Calculated properties

At the PET-OMAD-S (machine-learned potential) level, RbI$_{2}$ [I4/mmm] shows a ΔE$_{f}$ of -1.16 eV atom⁻¹.
According to DFT (r2SCAN), Mg$_{4}$GeSe$_{5}$ [I4/m] (remark: doubtful: the cell's symmetry or starting geometry may have kept it from a lower structure; without LO-TO splitting) has an ω$_{max}$(Γ) of 235 cm^-1.